DFT-r2SCAN run on Ag(AsF6)F (Imma), species: AsF5 finished: ΔE for AsF5(s) release = 0.43 eV per formula unit, first-stage gravimetric AsF5 release capacity = 53.8 %